First-principles data

Ta2Nb3Mo2 [R-3m], (20-25) surface / r2SCAN / work function: 3.86 eV
Y₂CuGe₃ [Fmmm], (102) slab / r²SCAN+rVV10 / work function: 4.07 eV
Nb₂NiSi₂ [C2/m], (31-1) slab, no spin / r2SCAN / work function: 4.49 eV
Tm₃MgRh₄ [R-3m], (01-15) slab / r2SCAN / work function: 3.65 eV
Mo₄Ru [R-3m], (10-10) slab / r2SCAN / work function: 4.18 eV
NbCoAs [Pnma], (210) slab / r2SCAN / work function: 4.31 eV
ErNiSn₄ [Cmmm], (130) slab, no spin / r2SCAN / work function: 4.39 eV
ZrFe₆Ge₄ [R-3m], (02-21) slab / r2SCAN / work function: 4.46 eV
Lu₂CoAl₃ [P6₃/mmc], (10-12) slab / r2SCAN / work function: 3.53 eV
Sc₃Se₂S₂ [C2/m], (101) slab / r²SCAN+rVV10 / work function: 3.79 eV
Ta₂Si (ditantalum silicide) [I4/mcm], (112) slab / r2SCAN / work function: 4.08 eV
VFe₄Co [P3m1], (11-20) slab / r2SCAN / work function: 4.81 eV
BaSr2Ga4 [Immm], (017) surface / r2SCAN / work function: 2.84 eV
Sn5SbTe4 [R-3m], (0001) surface / r²SCAN+rVV10 / work function: 4.40 eV
ScV₂Al₄ [I4/mmm], (321) slab / r2SCAN / work function: 4.03 eV
Pd₂Ga [Pnma], (100) slab / r2SCAN / work function: 4.36 eV
Sc3Ir [Pnma], (031) surface / r2SCAN / work function: 3.41 eV
FeB-type manganese monoboride [Pnma], (102) slab / r2SCAN / work function: 4.60 eV
ThAl₃ [P6₃/mmc], (10-10) slab / r2SCAN / work function: 3.09 eV
Sb₈S₃ [R-3m], (01-15) slab / r²SCAN+rVV10 / work function: 4.46 eV
FeTi₃S₆ [P-31c], (2-1-14) slab / r2SCAN / work function: 4.95 eV
TaV₃ [Fm-3m], (110) slab / PBEsol / work function: 4.79 eV
Dy₂Tl [Pmmn], (011) slab / r2SCAN / work function: 3.44 eV
Ru₂Al₃ [P-3m1], (11-20) slab / r2SCAN / work function: 4.65 eV